Task: estimate the SCAN result for H_C in Si₄GeC₃ (P-43m, #215) (1/12 substitution).
Answer: density of states within about 0.4 eV of the Fermi energy 0.061 states/eV per atom

Q: What does PBE give for AuCu3-type YPt₃?
A: The density of states within about 0.4 eV of the Fermi energy is 0.600 states/eV per atom.